First-principles data

Ir(100) with subsurface interstitial N, 1.7 × 10¹⁴ N atoms/cm², most stable position down to a depth of 2.15 Å / rev-vdW-DF2 (remark: the real surface reconstructs, unlike this one) / max. host atom displacement: 0.60 angstrom / strain energy in the host matrix: 2.20 eV